DFT results

HSE run on monoclinic hafnium(IV) oxide (P21/c), Br_O, 3-fold Hf-coordinated O site, mean distance 2.08 Å, total magnetic moment 1 μB for q = +4 and 0 μB for q = +3 (remark: it has rearranged away from the named sites; one charge is never the lowest (negative U); from an extrapolated curve; such values missed their lab check) finished: E(q = +4, Req of q = +3) − E(q = +4, Req of q = +4) = 0.97 eV, SHR in charge state +4, from the geometry of charge state +3 = 33
ωB97M-V//r²SCAN+rVV10 run on W(NtBu)2(NMe2)2 adsorbed on amorphous SiO2 with 4.1 OH per nm², coverage 0.34 per nm², intact (remark: the same calculation in r2SCAN+rVV10 missed its lab check; one small patch, and a learned potential made the glass; the surface is metastable, as it has a lower form) finished: ΔE_ads (negative means binding) = -1.27 eV
RPBE//rev-vdW-DF2 run on reaction Co(acac)3(g) + 1/2 Si2H6(g) → CoSi(s) + 9/4 CH3CHCHC(CH3)O(g) + 15/4 CO(g) + 3 H2(g), acac: acetylacetonate (remark: this method missed its lab check, putting depositions too far uphill) finished: E_elec(products) − E_elec(reactants) = 3.30 eV, ΔG_rxn (200 °C, each gas at 1 bar) = -2.99 eV, ΔG_rxn (300 °C, each gas at 1 bar) = -4.14 eV, ΔG_rxn (400 °C, each gas at 1 bar) = -5.28 eV
HSE06 (partly with r²SCAN force constants) + T-matrix and Boltzmann transport run on wurtzite gallium mononitride, Mn_Ga, 1 × 10^20 defects per cm^3, each with charge -1 and 5 unpaired electrons, no scattering by free carriers, mean over crystal directions (remark: the same calculation in r2SCAN missed its lab check on dopants that give free carriers; the defect's scattering is probably a little low; leaves out scattering by the defect's spin or reorientation) finished: thermal conductivity (lattice part, 200 K) = 278 W/(m·K), thermal conductivity (lattice part, 400 K) = 133 W/(m·K), thermal conductivity (lattice part, 600 K) = 88.1 W/(m·K)
ωB97X-D3(BJ) run on gaseous MgH(tBu), name: (tert-butyl)hydridomagnesium finished: zero-point energy EZP = 3.407 eV
r²SCAN run on interstitial H in amorphous Ga-Zn-O with an Ga/Zn atomic ratio of 2/1, +1 charge state, OH with O bonded to Zn×2 (1.89/1.89 Å), d(H···O) = 1.65 Å to the next O (remark: a learned potential made the glass; this method's wavenumbers just missed their lab check) finished: harmonic ν(O-H) = 3137 cm^-1, O-H bond length = 0.992 Å, Bader atomic charge of H = 0.62 e
r²SCAN ΔSCF on r²SCAN+rVV10 geometries run on bare monoclinic ZrO2(-111), N atom (bonded to 2 C and Hf; one of 2 alike) of intact adsorbed Hf(NMe2)4, coverage 0.75 per nm² (remark: its lab check passed, but had no case like this) finished: N 1s binding energy (referenced to the vacuum level of the adsorbate-free surface, calibrated to one measured line) = 402.24 eV
rev-vdW-DF2//r²SCAN+rVV10 run on H/Si(110) surface, H-covered everywhere but the reaction site, reaction SiH3CH3(g) → SiH2CH3* + H* (dissociative adsorption) at two bonded surface atoms (bare Ge and bare Ge), lateral cell area of 1.25 nm² (remark: not checked against measurements) finished: adsorption energy before reaction (negative if bound) = -0.39 eV, reaction energy with the separated reactants as the zero of energy, to the product = -1.46 eV